When Mn on the Al site at the coincidence interface between RuAl(110) and Si-terminated 3C-SiC(111) (most stable site, one solute atom per 1.64 nm², matched at 13:20 surface cells, rotated by 16.1°, SiC strained by 0.8% and -1.3%) is calculated with r²SCAN (remark: an idealized interface, with no sites tried inside the SiC), the solute-to-nearest-Ru distance for the Mn solute is 2.55 Å, the solute-to-nearest-Al distance for the Mn solute is 2.84 Å, the net Bader charge of the Mn solute is 0.71 e, the Hirshfeld magnetic moment of the Mn solute is 3.13 μ_B and the Voronoi atomic volume of segregated Mn is 13.6 Å3.